First-principles data

## aminated monoclinic HfO2(001), with 3.8 bridging NH2 and 3.8 bridging OH per nm², then modified (added HCl: 5.7 per nm²), recoil ejection of Cl from the surface, kick along the outward normal to the Cl atom, which has no covalent bonds to the surface and lies 0.08 Å below the highest atom, 1.06 nm² cell at 0 K, one trajectory after a recoil of 1.248 eV
r2SCAN molecular dynamics results
remark: may be off, as the trajectory didn't conserve energy well
ΔPE at 221.8 fs: 0.79 eV